DFT results

Compound	Space group	Functional	Result
Hf4NiSi	I422	r2SCAN	electronic density of states N(EF) with SO coupling 1.01 per eV per atom; cohesive energy per atom with spin-orbit coupling (SOC) 6.06 eV per atom
Ag2V3PoS6	P-62m	r2SCAN	mean Bader charge on silver atoms 0.30 e; mean Bader charge on vanadium atoms 1.46 e; mean Bader charge on polonium atoms 0.27 e; mean Bader charge on sulfur atoms -0.87 e
SrLaGe4	I-4m2	r2SCAN	Drude plasma energy ħΩ_p 3.55 eV; RMS Fermi velocity 6.03 ×10⁵ m/s; λ × ρ0 25.1 ×10⁻¹⁶ Ω m²; minimum unscreened plasma frequency 3.02 eV; maximum Drude plasma frequency 3.78 eV; product of resistivity and electron mean free path along the most favourable axis 23.5 ×10⁻¹⁶ Ω m²
Rb2AuF5	P4/mmm	r2SCAN	volume per atom 20.5 Å^3/atom
Ti8O15	P1	r²SCAN+U	VB effective density of states at 300 K 3.8e+20 cm^-3; separation of the two highest valence bands in the VBM spin channel 0.07 eV; ΔE to VB top of opposite spin 0.11 eV
K2U3SnS8	R3m	r²SCAN+rVV10 shifted to the HSE06 gap	RI (long-wavelength limit) 2.36; optical dielectric constant 5.58; refractive index at 589 nm 2.91; long-wavelength refractive-index anisotropy 0.463; birefringence at 589 nm 1.108; direct absorption onset at α = 1 μm⁻¹ 2.33 eV
HoB6	Pm-3m	r2SCAN	EFG tensor eigenvalue Vzz for Ho 0.00 ×10²¹ V/m²; EFG tensor eigenvalue Vzz for B -1.21 ×10²¹ V/m²; EFG asymmetry (B) 0.00; magnitude of CQ(B) 1.19 MHz; highest nuclear quadrupole resonance frequency of boron 0.593 MHz
ZrTi4Rh	C2/m	r2SCAN	total magnetic moment per atom 0.00 μ_B/atom
TlAg2SrCl8	P2/m	r²SCAN+rVV10	formation energy -1.25 eV per atom
La3RhAg2In3	P-62m	r2SCAN	hyperbolic window width 0.00 eV; ⟨ε2^inter⟩ (800–2500 nm) 33
Sr6BiSb2As	P21/c	r²SCAN+rVV10 shifted to the HSE06 gap	computed absorption onset energy minus bandgap 0.19 eV; direct absorption onset at α = 10 μm⁻¹ 1.92 eV; absorption coefficient at 589 nm from direct transitions 16 per μm; photovoltaic efficiency limit of a 0.5 μm film from direct optical transitions 27.7 %
C4H2N3O4Rb	P21/c	r²SCAN+rVV10	mean Bader charge on rubidium atoms 0.90 e; mean Bader charge on carbon atoms 1.12 e; mean Bader charge on oxygen atoms -1.25 e; mean Bader charge on nitrogen atoms -0.53 e; mean Bader charge on hydrogen atoms 0.61 e